According to RPA@r2SCAN, BiIn₂SbO₄ (P2/m, no. 10) has a formation energy referenced to the R3̄m phases of InBiO₂ and InSbO₂ of 5.822 meV atom⁻¹.
According to LDA, In4BiSb3O8 (R-3m) (remark: doubtful: it includes the strain energy of another functional's geometry) has a formation energy referenced to the R3̄m phases of InBiO₂ and InSbO₂ of -1.085 meV atom⁻¹.